DFT results

## ordered KI₀.₅Br₁.₅ (C2/m, no. 12)
DFT-PBEsol results
theoretical density: 2.998 g/cm3
mean nearest-neighbour (NN) spacing: 2.981 Å
lattice constant a: 8.658 Å
cell parameter along the b axis: 4.864 Å
average Br nearest-neighbor distance: 2.917 Å
average I nearest-neighbor distance: 2.701 Å

## BCNi₄ (I422, no. 97)
DFT-r2SCAN results
theoretical density: 8.405 g/cm3
mean nearest-neighbour (NN) spacing: 2.091 Å
avg. distance from B to its 10 NNs: 2.107 Å
avg. distance from C to its 10 NNs: 2.107 Å

## AgAuIn₄ (I422, no. 97)
DFT-PBEsol results
theoretical density: 9.752 g/cm3
mean nearest-neighbour (NN) spacing: 2.901 Å
avg. distance from Ag to its 10 NNs: 2.913 Å
avg. distance from Au to its 10 NNs: 2.913 Å

## ordered Al₁.₅Ga₀.₅Te₅ (P1, no. 1)
HSE06+D3 results
theoretical density: 5.144 g/cm3
mean nearest-neighbour (NN) spacing: 2.652 Å
lattice constant a: 7.233 Å
cell parameter along the b axis: 8.326 Å
c lattice constant: 8.293 Å
avg. distance from Al to its 4 NNs: 2.644 Å

## Ta12FeOsRu2 (Cm)
DFT-r2SCAN results
theoretical density: 16.42 g/cm3
mean nearest-neighbour (NN) spacing: 2.759 Å
lattice constant a: 9.043 Å
cell parameter along the b axis: 6.459 Å
c lattice constant: 9.074 Å
angle β between the conventional lattice vectors a and c: 90.01 degrees

## ordered Ta₀.₇₅Nb₀.₂₅Ru₃ (Im-3m, no. 229)
DFT-r2SCAN results
theoretical density: 13.23 g/cm3
mean nearest-neighbour (NN) spacing: 2.734 Å
lattice constant a: 7.743 Å
avg. distance from Nb to its 12 NNs: 2.741 Å
avg. distance from Ta to its 12 NNs: 2.736 Å

## Ni₆Si₄Ti (P-6m2, no. 187)
DFT-r2SCAN results
theoretical density: 6.595 g/cm3
mean nearest-neighbour (NN) spacing: 2.280 Å
lattice constant a: 6.529 Å
c lattice constant: 3.495 Å
avg. distance from Si to its 6 NNs: 2.298 Å

## Sb₃TeY₄ (Cmmm, no. 65)
DFT-r2SCAN results
theoretical density: 5.912 g/cm3
mean nearest-neighbour (NN) spacing: 3.078 Å
lattice constant a: 8.769 Å
cell parameter along the b axis: 12.40 Å
c lattice constant: 4.385 Å
avg. distance from Y to its 6 NNs: 3.100 Å